With HSE06 (partly with r²SCAN force constants) + T-matrix and Boltzmann transport, we obtain for Pd substituting for Si (PdSi) in zinc-blende SiC (charge state +2, free-carrier scattering neglected, defect concentration 1 × 10²⁰ cm⁻³, T = 300 K, RTA) (remark: the same calculation in r2SCAN missed its lab check on dopants that give free carriers; the defect's scattering is probably a little low; may not be converged in the phonon mesh; from a small supercell, whose images affect the defect strongly) a vibrational frequency below which modes carry 50% of the phonon heat flux of 2.4 THz and a MFP below which phonons contribute 50% of the lattice thermal conductivity of 1000 nm.
Calculations on Al substituting for B (AlB) in cubic BP (defect charge q = 0, n_def = 1 × 10^20 cm^-3, T = 300 K, RTA solution) with r²SCAN + T-matrix and Boltzmann transport (remark: this method missed its lab check) yield a vibrational frequency below which modes carry 50% of the phonon heat flux of 3.6 THz and a MFP below which phonons contribute 50% of the lattice thermal conductivity of 790 nm.
With r²SCAN + T-matrix and Boltzmann transport, we obtain for P substituting for O (PO) in sapphire (Al₂O₃) (charge state -1, free-carrier scattering neglected, defect concentration 1 × 10²⁰ cm⁻³, T = 300 K, RTA) (remark: this method missed its lab check on dopants that give free carriers; the defect's scattering is probably a little low) a vibrational frequency below which modes carry 50% of the phonon heat flux of 3.9 THz and a MFP below which phonons contribute 50% of the lattice thermal conductivity of 63 nm.
With HSE06 (partly with r²SCAN force constants) + T-matrix and Boltzmann transport, we obtain for Ta substituting for Si (TaSi) in zinc-blende GeSi (F4̄3m) (ordered model, charge +1, Ta relaxed off the site, like an interstitial beside a vacancy, no free-carrier scattering, 1e20 defects/cm³, 300 K, relaxation-time approximation) (remark: the same calculation in r2SCAN missed its lab check on dopants that give free carriers; from a small supercell, whose images affect the defect strongly; the real, disordered material conducts heat much less well) a vibrational frequency below which modes carry 50% of the phonon heat flux of 1.1 THz and a MFP below which phonons contribute 50% of the lattice thermal conductivity of 1100 nm.
Calculations on Bi substituting for P (BiP) in ZB InP (defect charge q = 0, n_def = 1 × 10^20 cm^-3, T = 300 K, RTA solution) with r²SCAN + T-matrix and Boltzmann transport (remark: this method missed its lab check) yield a vibrational frequency below which modes carry 50% of the phonon heat flux of 1.6 THz and a MFP below which phonons contribute 50% of the lattice thermal conductivity of 210 nm.
With HSE06 (partly with r²SCAN force constants) + T-matrix and Boltzmann transport, we obtain for H substituting for O (HO) in monoclinic Ga₂O₃ (RTA solution at 300 K, 3-coordinated O site shared by two Ga tetrahedra, net charge +1, N_defect = 1×10^20 cm^-3, phonon–carrier scattering omitted) (remark: the same calculation in r2SCAN missed its lab check on dopants that give free carriers; the defect's scattering is probably a little low) a vibrational frequency below which modes carry 50% of the phonon heat flux of 2.1 THz and a MFP below which phonons contribute 50% of the lattice thermal conductivity of 77 nm.
With r²SCAN + T-matrix and Boltzmann transport, we obtain for Sb substituting for Zn (SbZn) in ZnInGaO₄ (R3m) (ordered model, q = +1, n_def = 1×10²⁰ cm⁻³, T = 300 K, BTE-RTA without phonon-carrier scattering) (remark: this method missed its lab check on dopants that give free carriers; the defect's scattering is probably a little low; the real, disordered material conducts heat much less well) a vibrational frequency below which modes carry 50% of the phonon heat flux of 2.3 THz and a MFP below which phonons contribute 50% of the lattice thermal conductivity of 40 nm.
With r²SCAN + T-matrix and Boltzmann transport, we obtain for H substituting for N (HN) in w-AlN (charge state 0, off-center H resembling a vacancy-interstitial pair, defect density 1e20 cm⁻³, RTA at 300 K) (remark: this method missed its lab check) a vibrational frequency below which modes carry 50% of the phonon heat flux of 3.3 THz and a MFP below which phonons contribute 50% of the lattice thermal conductivity of 290 nm.